Calculated properties

Zn2CdPbSe4 [P3m1, no. 156] | MACE-MPA-0 (machine-learned potential) | volume: 29 Å3/atom
MoTi3N4 [R-3m, no. 166], ε_biax = +2% in the (0001) plane | GGA-PBEsol | density of states N(E) averaged over approximately E_F ± 0.2 eV: 0.476 states/eV per atom | strain energy per atom: 11.04 meV atom⁻¹ | mean in-plane stress σ_∥ (positive = tensile): 9.467 GPa
FeBe5 [F-43m, no. 216], collinear AFM, moments changing sign from one (111) plane to the next | r²SCAN | net spin moment: 0.0 μ_B/atom
Sn2ZnCdCs4 [C2/m, no. 12] | r²SCAN | enthalpy of formation: -0.3 eV/atom
Si2Ge3C [Cm, no. 8] | vdW-DF3-opt2 | density of states N(E) averaged over approximately E_F ± 0.2 eV: 0.077 states/eV per atom
ilmenite-type zinc metagermanate, -2.25% (11-20) biaxial strain, out-of-plane dimension fixed | r²SCAN | nearest-neighbor distance averaged over all atoms: 1.873 Å | shortest O–neighbor distance in the first coordination shell: 1.845 Å | maximum first-shell O–neighbour separation r_max: 1.978 Å
aluminum monoselenide (AlSe), sheet, under an in-plane biaxial strain of +1% | MACE-MPA-0 (machine-learned potential) | strain energy per atom: 1.503 meV atom⁻¹ | mean in-plane 2D stress (positive = tensile): 0.766 N/m
EuRu2SiP [I4mm] | r²SCAN | enthalpy of formation: -1.0 eV/atom
ZnAu3La4 [Pmm2, no. 25] | SevenNet-0 (machine-learned potential) | volume: 28 Å3/atom
SbAlPAs [R3m, no. 160] | HSE06 (remark: doubtful: it includes the strain energy of another functional's geometry) | enthalpy of formation: 0.1 eV/atom
CrAg3Sc3Se8 [R-3m, no. 166] | r²SCAN | density ρ: 5.593 g/cc | nearest-neighbor distance averaged over all atoms: 2.668 Å | cell parameter a: 7.699 Å | length of lattice vector c: 19.82 Å | mean bond length between the Cr site and its 6 nearest neighbours: 2.585 Å
GaInHf6N [P3m1, no. 156] | HISS | density of states N(E) averaged over approximately E_F ± 0.2 eV: 0.618 states/eV per atom
SnZn4S3Se2 [Imm2] | WC (remark: doubtful: it includes the strain energy of another functional's geometry) | enthalpy of formation: -0.6 eV/atom
InTi4GeN2 [P-6m2, no. 187] | r²SCAN | calculated E_g: 0.0 eV
ZnMoO4 [P2/c] | MS-PBEl (remark: doubtful: it includes the strain energy of another functional's geometry) | enthalpy of formation: -1.7 eV/atom; vs experiment: ZnMoO4 (P-1): formation enthalpy -1139.7 kJ/mol
Ga4RhRu5Mn2 [Cm, no. 8], ε_biax = +2% in the (010) plane | HSE06 (remark: not the ground state) | net spin moment: 0.5 μ_B/atom